crystal, space group, case, functional, remark, result
monoclinic zirconia, P2₁/c, Sr–Ca complex (Sr_Zr–Ca_Zr), HSE06, -, "pairing energy (Ca_Zr (q = -2) + Sr_Zr (q = -2) -> (Ca_Zr-Sr_Zr) (q = -4), isolated defects minus complex) -0.60 eV"
orthorhombic Cd2 Hg1 S3, Cmc2₁, Hg vacancy, r²SCAN+rVV10 with HSE06 band edges, further charges may be stable, number of singly occupied orbitals in the +2 charge state 0.00; number of singly occupied orbitals in the 0 charge state 0.00; number of singly occupied orbitals in the -1 charge state 1; number of singly occupied orbitals in the -2 charge state 0.00
CdZnSe2, P-4m2, "Se vacancy, in the growth that favours it most", r²SCAN+rVV10 with HSE06 band edges, further charges may be stable, "defect formation energy ΔHD,q (q = +2, EF = EV) -0.13 eV; defect formation energy ΔHD,q (q = +1, EF = EV) 0.97 eV; defect formation energy ΔHD,q (q = 0, EF = EV) 1.48 eV"
cubic Ag8 Ca3, Im-3m, "neutral Ca vacancy, Ca-rich", r²SCAN, -, defect formation energy 1.9 eV